compound & symmetry & experimental value & method & remark & heat of formation [eV atom⁻¹] \\
\hline
HfTaSnTe6 & P3m1 & - & rev-vdW-DF2 & - & -0.4 \\
Ni$_3$Se$_4$ & #227 & - & SevenNet-0 (machine-learned potential) & - & -0.3 \\
Cu$_3$AsS$_3$Se & #40 & - & SCAN & doubtful: it includes the strain energy of another functional's geometry & -0.3 \\
cubic perovskite BaSiO$_3$ & - & BaSiO3 (P212121): formation enthalpy -1618 kJ/mol (298 K) & DFT-HSE06 & doubtful: two programs disagree under PBEsol & -2.6 \\